r2SCAN run on PbPt2O4 (P-1) finished: electrons per atom (filled shells, Pb 6s) = 1.8, band centre from the Fermi level (filled shells, Pb 6s) = -6.50 eV, electrons per atom (filled shells, Pb 6p) = 1.0, band centre from the Fermi level (filled shells, Pb 6p) = -3.99 eV, electrons per atom (filled shells, Pt 5d) = 8.0, band centre from the Fermi level (filled shells, Pt 5d) = -3.47 eV
r²SCAN+rVV10 run on orthorhombic CdBa2Se3 (No. 62) finished: nearest neighbours (Cd–Se) = 2.63 Å, nearest neighbours (Ba–Se) = 3.23 Å